Simulation summary

Formula & System & Theory & Remark & Standard deviation over sites of the 0/-1 transition level above the valence band edge [eV] & Standard deviation over sites of the -1/-2 transition level above the valence band edge [eV] & Standard deviation over sites of the -2/-3 transition level above the valence band edge [eV] & Standard deviation over sites of the 0/-2 transition level above the valence band edge [eV] \\
\hline
amorphous WO3 & Ce on W's site & DFT-HSE06 & this method failed its lab check; a learned potential made the glass & 0.15 & 0.08 & 0.42 & 0.07 \\